## amorphous SiBCN with 8% H (modelled as Si28B24N54C8H10), reaction Si-N + H2 → Si-H + H-N of one molecule with one Si-N bond, at one 1.74 Å bond picked as typical, with the attacked Si bonded to 4 N, and the leaving N to 1 B and 2 Si at angles of 116° and 121° to the bond
r2SCAN+rVV10 results
remark: not checked against measurements; the glass is a bond-switching model; other bonds change too; this glass's gap and easiest reactions may be those of defects
energy of the molecule beside the bond before it reacts (relative to the free gas and the empty glass): 0.44 eV

## non-crystalline SiCN hydrogenated to 39 at.% H (cell formula Si36N22C28H54), reaction Si-H + HCl → Si-Cl + H2 of one molecule with one Si-H bond, for a single site chosen for its low-energy transition state, bond length 1.49 Å, the Si under attack bound to 1 H, 1 N and 2 C and the departing H to 1 Si
rev-vdW-DF2 on r2SCAN+rVV10 geometries results
remark: not checked against measurements; the glass is a bond-switching model
energy of the molecule beside the bond before it reacts (relative to the free gas and the empty glass): -0.38 eV

## amorphous SiOC (9 at.% C, no H, modeled as Si42C10O64), reaction Si-C + H2O → Si-OH + H-C of one molecule with one Si-C bond, for one 2.05 Å bond picked to give a low-energy transition state, where C bonded to 4 Si (at 100°, 101° and 113° to the bond) is displaced from Si bonded to 2 O and 2 C
PBE0-D3(BJ) on r2SCAN+rVV10 geometries results
remark: not checked against measurements; the glass is a bond-switching model
energy of the molecule beside the bond before it reacts (relative to the free gas and the empty glass): -0.36 eV

## GeSe2 with an amorphous structure, reaction Se-Se + HF → Se-F + H-Se of one molecule with one Se-Se bond, at one 2.41 Å bond picked for a low transition state and for a low product, with the attacked Se bonded to 1 Ge and 1 Se, and the leaving Se to 1 Ge and 1 Se at an angle of 86° to the bond
PBE0-D3(BJ) on r2SCAN+rVV10 geometries results
remark: not checked against measurements; a learned potential made the glass
energy of the molecule beside the bond before it reacts (relative to the free gas and the empty glass): -0.49 eV

## porous OSG low-k dielectric (SiCOH) with Si:CH3 = 3:2 (represented by Si27C18O45H54), reaction Si-CH3 + HCl → Si-Cl + CH4 of one molecule with one Si-CH3 bond, site selected as typical, Si–C distance 1.84 Å, first shell of 3 O and 1 C for the attacked Si, 3 H and 1 Si for the leaving C, Si–C–neighbor angles 111°, 111°, 112°
rev-vdW-DF2 on r2SCAN+rVV10 geometries results
remark: not checked against measurements; the glass is a bond-switching model
energy of the molecule beside the bond before it reacts (relative to the free gas and the empty glass): -0.31 eV

## SiOCN glass (H atomic fraction 11%, model stoichiometry Si40O40N18C10H14), reaction Si-O + H2O → Si-OH + H-O of one molecule with one Si-O bond, one representative bond, r = 1.63 Å, attacked atom Si (neighbors O ×2, N ×1, C ×1), leaving atom O (neighbors Si ×2, bond angle 126°)
rev-vdW-DF2 on r2SCAN+rVV10 geometries results
remark: not checked against measurements; the glass is a bond-switching model
energy of the molecule beside the bond before it reacts (relative to the free gas and the empty glass): -0.73 eV

## a-SiC:H with 42 at.% H (modeled as Si40C44H60), reaction Si-C + H2 → Si-H + H-C of one molecule with one Si-C bond, for cleavage of one typical Si–C bond of length 1.88 Å, Si center bound to 4 C, departing C bound to 2 H and 2 Si, angles at C of 107°, 108° and 111° to the bond
rev-vdW-DF2 on r2SCAN+rVV10 geometries results
remark: not checked against measurements; the glass is a bond-switching model
energy of the molecule beside the bond before it reacts (relative to the free gas and the empty glass): -0.12 eV

## hydrogenated amorphous silicon nitride (SiN:H) with 20% H (modelled as Si44N62H26), reaction Si-N + NH3 → Si-NH2 + H-N of one molecule with one Si-N bond, at one 1.78 Å bond picked for a low transition state, with the attacked Si bonded to 1 H and 3 N, and the leaving N to 3 Si at angles of 107° and 120° to the bond
r2SCAN+rVV10 results
remark: not checked against measurements; the glass is a bond-switching model
energy of the molecule beside the bond before it reacts (relative to the free gas and the empty glass): 0.27 eV

## F-doped silicon oxide (SiOF) with 7 at.% F (amorphous Si36F8O68 model), reaction Si-F + HCl → Si-Cl + HF of one molecule with one Si-F bond, at one 1.58 Å Si–F bond selected for a low product energy, attacked Si coordinated by 1 F and 3 O, leaving F by 1 Si
PBE0-D3(BJ) on r2SCAN+rVV10 geometries results
remark: not checked against measurements; the glass is a bond-switching model
energy of the molecule beside the bond before it reacts (relative to the free gas and the empty glass): -0.39 eV

## P-doped silica glass (PSG, atomic P/Si = 1/8, Si32P4O74 supercell), reaction P-O + NH3 → P-NH2 + H-O of one molecule with one P-O bond, one representative 1.56 Å P–O bond in a 143° P–O–Si linkage, with 4 O ligands on the attacked P and 1 P and 1 Si on the leaving O
r2SCAN on r2SCAN+rVV10 geometries results
remark: not checked against measurements; the glass is a bond-switching model; other bonds change too
energy of the molecule beside the bond before it reacts (relative to the free gas and the empty glass): -0.36 eV

## SiO2 with an amorphous structure, reaction Si-O + HCl → Si-Cl + H-O of one molecule with one Si-O bond, one site chosen for a low-lying TS, d(Si–O) = 1.62 Å, ∠Si–O–Si = 128°, 4 O on the attacked Si, 2 Si on the leaving O
r2SCAN+rVV10 results
remark: not checked against measurements; a learned potential made the glass
energy of the molecule beside the bond before it reacts (relative to the free gas and the empty glass): -0.34 eV

## BPSG (Si28B6P4O75 model, Si:B:P = 14:3:2), reaction B-O + NH3 → B-NH2 + H-O of one molecule with one B-O bond, one scissile bond (1.37 Å, chosen for a low TS), attacked B center bound to 3 O, leaving-group O to 1 B and 1 Si at 144° to the scissile bond
r2SCAN on r2SCAN+rVV10 geometries results
remark: not checked against measurements; the glass is a bond-switching model
energy of the molecule beside the bond before it reacts (relative to the free gas and the empty glass): -0.26 eV